Simulation summary

Co3ZnF8 (P2/m), -3% uniaxial strain along [010] by WC → largest single-site spin moment (m_max) 2.622 μ_B
BN (P63/mmc), started as NiAs type by r2SCAN (remark: doubtful: it includes the strain energy of another functional's geometry) → energy difference ΔE with respect to the wurtzite phase 1862 meV atom⁻¹